Crystal	Space group	System	Method	Result
titanium aluminum carbide Ti2AlC	No. 194	Fe_Al defect	r2SCAN	q_Bader(Fe) -0.92 e; Fe site moment, m(Fe) 3.05 Bohr magnetons; relaxation volume -1.6 Å^3; shortest iron-titanium distance 2.82 Å; shortest iron-aluminum distance 2.85 Å
divanadium nitride	No. 162	Fe_N defect, most stable of the symmetry-inequivalent sites	r2SCAN	q_Bader(Fe) -1.27 e; Fe site moment, m(Fe) 0 Bohr magnetons; relaxation volume 8.7 Å^3; shortest iron-vanadium distance 2.04 Å
W2C	P-31m	Fe on W's site	r2SCAN	q_Bader(Fe) 0.69 e; Fe site moment, m(Fe) 2.76 Bohr magnetons; relaxation volume -2.2 Å^3; shortest iron-carbon distance 2.05 Å
IrO2	P42/mnm	Fe on O's site	r2SCAN	q_Bader(Fe) 1.02 e; Fe site moment, m(Fe) 3.08 Bohr magnetons; relaxation volume 7.3 Å^3; shortest iron-oxygen distance 2.03 Å; shortest iron-iridium distance 2.28 Å